Crystal & Space group & Case & Functional & Remark & Result \\
\hline
alpha-quartz SiO$_2$ & P3$_2$21 & ($\mathrm{S_{O}}$–$\mathrm{N_{O}}$) defect complex, in its lowest form at each charge & DD-r2SCAN & not checked against measurements & lowest principal value of the force dipole tensor at defect charge q = +1, Fermi level at the top of the valence band (positive when it dilates the crystal) -7.4 eV; middle principal elastic dipole moment at charge +1, Fermi level at VBM (sign convention: positive expands the crystal) -0.8 eV; most positive principal value of the elastic dipole tensor for charge state +1, Fermi level pinned at the VBM (positive for an expansive defect) 5.3 eV \\
N replacing O near the interface of an amorphous HfO$_2$ layer on amorphous InGaZn$_4$O$_7$ & - & 2.7 Å into the amorphous InGaZn4O7 from interface 1 & DFT-HSE06 & one site in one model; one charge is only metastable; the glass itself may hold the carrier; includes a wider rearrangement of the stack; an unsure charge correction; its depth differs with its charge; this method missed its lab check & E(+3/+2) − E$_V$, with E$_V$ of amorphous InGaZn$_4$O$_7$ 2.78 eV \\
amorphous Al2O3 on amorphous InGaZn4O7 & - & O atom (bonded to 1 H at 0.96 Å, 1 Al at 1.90 Å and 1 In at 2.26 Å; bonded to the added H; 1.2 Å into the amorphous Al2O3 from the interface) at an O vacancy with added 2 H (charge +2; 0.1 Å into the amorphous Al2O3 from the interface) in a stack & r2SCAN ΔSCF on HSE06 geometries & atoms' shifts narrowly missed their lab check; one small model of the interface; includes a wider rearrangement of the stack; atoms move off their sites & O 1s binding energy shift relative to the average inside the defect-free amorphous Al$_2$O$_3$ 1.49 eV \\
P42/nmc tetragonal Hf$_{0.5}$Zr$_{0.5}$O$_2$ containing 6.25% aluminum and 6.25% phosphorus on the metal sites & - & stress-free, one quasi-random Hf14Zr14Al2P2O64 cell & r2SCAN+rVV10 & not checked against measurements; the tetragonal cell is distorted, and is tetragonal only on average & bulk modulus (Voigt–Reuss–Hill average) 203 GPa; shear modulus G (VRH) 54 GPa \\
RuO$_2$(110) surface, no adsorbates or surface termination groups & - & reaction H2 → H* + H* (dissociative adsorption), 1.18 nm² cell & r2SCAN+rVV10 & r2SCAN+rVV10's magnetism here may be an artefact & zero-point energy correction to the activation energy from the adsorbed state -0.04 eV; zero-point correction to E$_{TS}$, with the separated reactants as the zero of energy 0.12 eV; zero-point energy correction to the adsorption energy before reaction 0.16 eV; ZPE(product) − ZPE(separated reactants) 0.23 eV \\
HCOOH* → COOH* + H* over Mo(110) carrying 1.1 PhMe/nm² & - & 1.75 nm² cell & r2SCAN+rVV10//rev-vdW-DF2 & not checked against measurements & Δ$_r$E for separately adsorbed species -0.56 eV \\
the reaction WO(C6H6)* → WO* + C6H6* on W(110) & - & - & harmonic transition-state theory on r2SCAN+rVV10//rev-vdW-DF2 & the same calculation in rev-vdW-DF2 missed its lab check on barriers; an adsorbate's ring lies on the surface, and has nearly left its metal & log10 of the forward rate constant in s⁻¹ at 200 °C 1.9; log10 of the forward rate constant in s⁻¹ at 300 °C 3.9; log10 of the forward rate constant in s⁻¹ at 400 °C 5.3 \\
zirconium at the coincidence-lattice interface between Mo(110) and the Si-terminated (111) face of cubic 3C-SiC & - & one solute atom per 0.84 nm², matched at 6:5 surface cells, rotated by 19.5°, SiC strained by 2.3% and 0.2% & RPBE & the same calculation in r2SCAN missed its lab check; an idealized interface, with no sites tried inside the SiC & solute-induced change in the work of separation per solute atom in the Rice-Wang model, solute on the Mo side after fracture (negative = embrittling) -0.09 eV \\
BaTiO$_3$/BaSnO$_3$ superlattice (perovskite structure, (111) orientation) & - & 2 and 2 cation planes in turn, stress-free, space group R-3m, pseudocubic axes a ≤ b ≤ c & PBEsol on r2SCAN+rVV10 geometries & not checked against measurements; its symmetry isn't settled & average a-axis dynamical effective charge of barium 2.78 e; avg. Ba Born effective charge (BEC, bb component) 2.78 e; average c-axis Born charge of barium 2.78 e; average a-axis dynamical effective charge of titanium 6.54 e; avg. Ti Born effective charge (BEC, bb component) 6.54 e; average c-axis Born charge of titanium 6.54 e \\
unpassivated a-HfO$_2$ & - & recoil ejection of O from the surface, kick along the outward normal to the O atom, which has 3 O-Hf bonds to the surface and lies 1.21 Å below the highest atom, 1.19 nm² cell at 0 K, one trajectory after a recoil of 11.13 eV & r2SCAN molecular dynamics & a learned potential made the glass & potential energy change at 4.74 fs 1.44 eV; potential energy change at 10.08 fs 4.32 eV; potential energy change at 15.48 fs 6.58 eV; potential energy change at 23.62 fs 8.04 eV; potential energy change at 34.92 fs 8.65 eV; potential energy change at 45.81 fs 8.97 eV \\
(NH$_2$ + H)/GaN(10$\bar{1}$0) at full coverage (one NH$_2$ atop each surface Ga, one H atop each surface N) & - & band of the N-H stretch of weakly hydrogen-bonded NH bonded to Ga and Si (one mode per cell) at the reacting site after the step N-H* + SiMe3(NMe2) → N-SiMe3* + HNMe2, 1.0 nm² cell & DFT-PBEsol & not checked against measurements; another conformer than in r2SCAN+rVV10; the product may have lower forms & out-of-plane IR intensity per cell 7.6 km/mol \\
gaseous AsHF2 & - & name: difluoroarsine & G0W0@ωB97X-D3(BJ)//ωB97X-D3(BJ) & - & binding energy of occupied level 1, counted from the highest, with levels of like energy grouped 11.4 eV; binding energy of occupied level 2, counted from the highest, with levels of like energy grouped 14.6 eV; binding energy of occupied level 3, counted from the highest, with levels of like energy grouped 14.9 eV; binding energy of occupied level 4, counted from the highest, with levels of like energy grouped 15.4 eV; binding energy of occupied level 5, counted from the highest, with levels of like energy grouped 16.2 eV; binding energy of occupied level 6, counted from the highest, with levels of like energy grouped 16.8 eV \\